r²SCAN+rVV10 gives Ti5Mo4Ir (P4/mmm, No. 123) a N(E) within ~0.2 eV of E_F of 1.251 states/eV per atom.
HSE gives TiMn2Te6 (P-3m1, No. 164) a net magnetic moment μ of 0.7 μB per atom.
HSE12s predicts that Mg2NiCu (Fm-3m) has a mean atomic volume of 15 Å^3/atom.
GGA-PBEsol gives Ir2NbGe2 (I4/mmm, No. 139) a frequency of the lowest Γ-point optical mode (negative values denote imaginary frequencies) of 14.45 cm^-1.